Computed values

decomposition of surface-bound MoI3 to surface-bound MoI2 and iodine adatom on Mo(321) | RPBE//rev-vdW-DF2 (remark: a bond is so stretched that an adsorbate may be little more than its pieces) | activation barrier relative to the adsorbed reactant 0.03 eV
silanol-terminated SiO2 (α-cristobalite, (101) face) with 4.9 single ≡Si–OH sites per nm², O atom (in C5MoO5; bonded to C) of the adsorbed product of the step Mo(CO)6 → Mo(CO)5* + CO, coverage 0.61 × 10¹⁴ cm⁻² | HSE06 ΔSCF on r²SCAN+rVV10 geometries (remark: its lab check passed, but had no case like this; the product may have lower forms) | BE(O 1s) relative to E_vac of the surface prior to adsorption (single-line experimental calibration) 537.97 eV | O 1s relative binding energy (substrate line set to zero) 0.02 eV
the transition state of the gas-phase ligand exchange Cu(Me-amd) + Al(CH3)3 → Cu(CH3) + Al(Me-amd)(CH3)2, singlet path, step 2 of 2; Me-amd: N,N'-dimethylacetamidinate | ωB97X-D3(BJ) | imaginary frequency ν‡ (absolute value) 86 1/cm | Cu–Al distance for the extra bond between the two reactants 2.54 Å | Cu-Al Mayer bond order (extra bond between the reactants) 0.22 | Hirshfeld fragment charge (first reactant) 0.32 e
cluster of 2 Au atoms on the clean Ti termination of TiN(111), adsorbed without reacting with the surface | PBEsol (remark: the same calculation in r2SCAN+rVV10 missed its lab check; the program warned about an electronic state; the slab's magnetism may be an artefact) | energy of the heaped or upright form less the flat-lying form 2.65 eV
gas-phase dissociative electron attachment e⁻ + InBr3(NCMe) → InBr2(NCMe) + Br⁻, NCMe: acetonitrile | ωB97M-V//ωB97X-D3(BJ) (remark: not checked against measurements) | thermodynamic threshold (T = 0 K) 0.14 eV
amorphous In-Ga-Zn-O (In:Ga:Zn = 2:2:1), Ga atom (neighbours O at 1.84, 1.86, 1.88, 2.00 and 2.24 Å; nearest metal In at 2.83 Å), pristine, quenched model 1 | HSE06 ΔSCF on r²SCAN geometries (remark: not checked against measurements; a learned potential made the glass) | gallium 2p core-level binding energy minus its mean value in the film without defects -0.09 eV
InGaZnO4 (amorphous, low density, 5.53 g/cm³), O atom (neighbours Ga at 1.84 Å (which has 4 O), Zn at 1.96 Å (4 O), In at 2.15 Å (5 O)), quenched sample no. 4, free of defects, convolved with a 1 eV broadening function, energies calibrated on the observed peak of ZnO | LAK with a full core hole on r²SCAN geometries (remark: such values missed their lab check; a learned potential made the glass) | O K-edge absorption threshold (taken at a cross-section of 0.25 Mb) 531.57 eV | centre of gravity of the oxygen K-edge X-ray absorption spectrum over 528–548 eV 538.46 eV | E_peak (O K-edge XAS, peak 1 of 4) 533.2 eV | hν at the 2nd of 4 O K-edge absorption maxima 538.4 eV | O K-edge XANES peak position (peak 3 of 4) 540.8 eV | oxygen K-edge absorption peak energy (4th of 4 peaks) 545.2 eV
HI on a Si(100)-(2×1) slab whose dimer atoms each carry one Cl, associative (non-dissociative) adsorption at 0.85 nm⁻² | r²SCAN+rVV10 | net atoms-in-molecules (Bader) charge on the adsorbate 0.01 e | adsorbate-induced shift of the vacuum level 0.12 eV
a-Al2O3 (7.2 OH/nm²), reaction SiMe3(OMe) → SiMe3* + OMe* (SiMe3(OMe) = methoxytrimethylsilane), 1.11 nm² surface unit cell | ωB97M-V//r²SCAN+rVV10 (remark: r2SCAN+rVV10 missed its lab check on barriers; one patch of a glass that a learned potential made; the slab has a lower form) | E_a from the adsorbed state 1.17 eV | TS energy relative to separated reactants -0.11 eV
a-Si3N4 with an areal density of 4.3 per nm² for NH2 and 4.3 per nm² for NH, bis(tert-butylimido)bis(dimethylamido)molybdenum adsorbed on a full inhibitor layer of acetylacetone (enol) (bound by Hacac + NH2* → C5H7O2* + NH3; 3.4 per nm²), 1.16 nm² surface unit cell | transition-state theory on ωB97M-V//r²SCAN+rVV10 (remark: not checked against measurements; crowded by its periodic images; one patch of a glass that a learned potential made; the slab has a lower form; with estimated vibrations) | Arrhenius activation energy of molecular desorption at 250 °C 0.86 eV | log10 k_des (k_des in s⁻¹) for desorption of the intact molecule at 150 °C 9.4 | log10 k_des (k_des in s⁻¹) for desorption of the intact molecule at 250 °C 11.4 | log10 k_des (k_des in s⁻¹) for desorption of the intact molecule at 350 °C 12.7
amorphous In-Ga-Zn oxide (In:Ga:Zn = 3:2:1), In atom (neighbours O at 2.01, 2.05, 2.08 and 2.11 Å; nearest metal Ga at 3.21 Å; 2.72 Å from the defect) at an O vacancy (charge +2; the missing O was bonded to 4 In; nearest metals In at 2.4 Å, In at 2.6 Å, In at 2.6 Å, In at 2.7 Å and Ga at 3.8 Å) | LAK ΔSCF on r²SCAN geometries (remark: not checked against measurements; a learned potential made the glass; without the cell's charged background, about 0.2 eV higher per unit of positive charge) | indium 3d core-level binding energy minus its mean value in the film without defects 0.66 eV
antipolar Pbca-ZrO2 with 3.12% of the host cations replaced by barium and 1.56% of the oxygen sites left vacant to compensate, ε_xx = ε_yy = +1% referred to the polar phase's (111) plane, this phase's own lowest-energy orientation, one SQS realization, Zr31BaO63 | r²SCAN+rVV10 (remark: not checked against measurements) | energy relative to the polar orthorhombic Pca2_1 film -7.2 meV per formula unit
otherwise H-covered Si(110), reaction SiH4(g) → SiH3* + H* (dissociative adsorption; SiH3 goes to the Ge atom and H to the Si atom) at two bonded surface atoms (bare Si and bare Ge), 1.25 nm² cell | transition-state theory on HSE06-D3(BJ)//r²SCAN+rVV10 (remark: r2SCAN+rVV10 missed its lab check on barriers) | log10 of the number of barrier crossings per second per free site from the gas at 1 Torr, 400 °C 1.9 | log10 of the number of barrier crossings per second per free site from the gas at 1 Torr, 600 °C 2.1 | log10 of the number of barrier crossings per second per free site from the gas at 1 Torr, 800 °C 2.3 | log10 of the number of barrier crossings per second per free site from the gas at 1 Torr, 1000 °C 2.4 | log10 k_ads→TS (k in s⁻¹) at 400 °C 8.5 | log10 k_ads→TS (k in s⁻¹) at 600 °C 9.3
Mo vacancy on Al/Mo-terminated A15 Mo3Al(100), most stable termination, unreconstructed | PBEsol + transition-state theory with r²SCAN vibrations (remark: the same calculation in r2SCAN missed its lab check on pure metals' adatoms; a lower path may exist; this ideal face wouldn't be stable in equilibrium) | log₁₀ D_defect (cm²/s, 300 °C, faster of two orthogonal surface axes) -14.1 | log10 of the surface mass-transport diffusion coefficient times surface layer thickness (δD_s, cm³/s) at 100 °C, faster of two perpendicular in-plane axes, stoichiometric crystal -43.5 | log10 of the surface mass-transport diffusion coefficient times surface layer thickness (δD_s, cm³/s) at 300 °C, faster of two perpendicular in-plane axes, stoichiometric crystal -31.4 | log10 of the surface mass-transport diffusion coefficient times surface layer thickness (δD_s, cm³/s) at 400 °C, faster of two perpendicular in-plane axes, stoichiometric crystal -28.0
gaseous SiMe3(OAc), name: (acetato)trimethylsilane | binary-encounter-Bethe (BEB) theory on Hartree-Fock orbitals with an ωB97M-V threshold (remark: not checked against measurements) | peak value of the total electron ionisation cross-section Q_ion 18.5 Å² | electron impact energy at maximum σ_ion 79 eV
BF3_ads on rhodium (211) | rev-vdW-DF2 (remark: this method missed its lab check on binding energies) | harmonic-oscillator adsorption free energy at 10 Pa, 200 °C 0.79 eV | harmonic-oscillator adsorption free energy at 10 Pa, 300 °C 0.99 eV | harmonic-oscillator adsorption free energy at 10 Pa, 400 °C 1.19 eV
wurtzite GaN in P6_3mc, F–vacancy defect pair (FN–VGa), charge +2, spin 3/2, about Cs symmetry, nucleus: Ga with 4 N at 1.93 to 1.94 Å, 1.94 Å from the atom with the most spin, mean of 2 alike | DD-PBE0 on HSE06 geometries (remark: a state with opposed spins is lower; the ground state is unsure; the isotropic part lacks core polarization) | gallium-69 contact hyperfine constant -32.0 MHz | Ga-69 dipolar hyperfine constant A_dip (A∥ = A_iso + 2A_dip) 1.17 MHz
the gas-phase reaction ZrCl3(NHiPr) → ZrCl3 + NHiPr | ωB97M(2)//PBE0-D3(BJ) (remark: not checked against measurements) | DH_298 (bond dissociation enthalpy) 406.8 kJ mol⁻¹
gaseous Ru(Me-amd)2⁺, doublet, cation of: bis(N,N'-dimethylacetamidinato)ruthenium | r²SCAN-D4//ωB97X-D3(BJ) (remark: a ground state's spin is unsure) | electronic energy of the quartet relative to the doublet -0.07 eV
3C-SiC in F-43m, Ni on Si's site, charge -1, 3 unpaired electrons, no free-carrier scattering | HSE06 (partly with r²SCAN force constants) + T-matrix and Boltzmann transport (remark: the same calculation in r2SCAN missed its lab check on dopants that give free carriers; the defect's scattering is probably a little low; leaves out scattering by the defect's spin or reorientation; may not be converged in the phonon mesh; from a small supercell, whose images affect the defect strongly) | lattice thermal conductivity at 300 K for a defect concentration of 1 × 10¹⁷ cm⁻³ 539 W/(m·K) | κ_L at 300 K with 1 × 10¹⁸ defects/cm³ 525 W/(m·K) | phonon thermal conductivity at 300 K and a defect density of 1 × 10¹⁹ cm⁻³ 444 W/(m·K) | lattice thermal conductivity (LTC) with 1 × 10^20 defects/cm^3 at T = 300 K 267 W/(m·K) | phonon thermal conductivity at 300 K and a defect density of 1 × 10²¹ cm⁻³ 125 W/(m·K)
CF2 adsorbed on amorphous HfO2 with 6.7 F per nm², coverage 0.84 per nm², reacted: split into CF (on Hf and O) and F (on Hf), 1 C-F bond opened | HSE06-D3//r²SCAN+rVV10 (remark: not checked against measurements; one small patch, and a learned potential made the glass; the surface is metastable, as it has a lower form; other products may be lower) | energy change on reactive adsorption of the gas-phase molecule (negative if exothermic) -1.81 eV
Pd2Si in P-62m, N trapped at a vacancy of Si, most stable of the nonequivalent Si vacancy sites | PBEsol on rescaled r²SCAN geometries (remark: not checked against measurements; the whole cell distorts, so it may depend much on the cell's size) | common logarithm of the vacancy content per matrix atom that puts half of the N in N–vacancy complexes at 100 °C -9.4 | common logarithm of the vacancy content per matrix atom that puts half of the N in N–vacancy complexes at 400 °C -5.5 | common logarithm of the vacancy content per matrix atom that puts half of the N in N–vacancy complexes at 800 °C -3.6
P21/c HfO2 with 3.12% of the cations replaced by Be, charge-balanced by O vacancies at 1.56% site concentration, ε_xx = ε_yy = 0% referred to the polar phase's (001) plane, this phase's own lowest-energy orientation, one SQS realization, Hf31BeO63 | r²SCAN+rVV10 | mean Born dynamical charge of Be 2.03 e | mean Born dynamical charge of Hf 5.10 e | mean Born dynamical charge of O -2.54 e
Al(CH3)3Cl* → Al(CH3)3* + Cl* on the Al-terminated Al3Ti(110) surface | harmonic transition-state theory on rev-vdW-DF2 (remark: this method missed its lab check on barriers; only an estimate, as no saddle converged) | lg(k_fwd/s⁻¹) at 200 °C 11.2 | lg(k_fwd/s⁻¹) at 300 °C 11.7 | lg(k_fwd/s⁻¹) at 400 °C 12.0 | log10 of the site-normalized backward rate constant in s⁻¹ at unit coverages, 300 °C 10.1